First-principles data

We ran transition-state theory on optB88-vdW//r2SCAN+rVV10 on the reaction O-H* + Ru(EtCp)(dmpd) → O-Ru(EtCp)* + Hdmpd (Ru(EtCp)(dmpd) = (2,4-dimethylpentadienyl)(ethylcyclopentadienyl)ruthenium) at a full inhibitor layer of (dimethylamino)trimethylsilane (bound by SiMe3(NMe2) + H* → SiC3H9* + C2H7N; 0.7 per nm²) on methylated amorphous SiO2 with 2.8 Si-CH3/nm² and 1.4 OH/nm² (model of SiOCH) (1.45 nm² surface unit cell, gas-phase pressure of 10 Pa) (remark: not checked against measurements; from a constrained structure, not a true saddle; one patch of a glass that a learned potential made; the slab may have a lower form; the top may be a constrained point on the way into the layer; with estimated vibrations) and found that its base-10 logarithm of the per-site net rate in s⁻¹ at 150 °C, assuming no competing reactions is -12.2, its base-10 logarithm of the per-site net rate in s⁻¹ at 250 °C, assuming no competing reactions is -9.4 and its base-10 logarithm of the per-site net rate in s⁻¹ at 350 °C, assuming no competing reactions is -7.7.